Simulation summary

Task: estimate the HSE06 result for CuInSeS (C2) (P1 site ordering, fraction of unlike pairs = 50%) (remark: doubtful: it includes the strain energy of another functional's geometry).
Answer: energy relative to the Cc order 76.35 meV/atom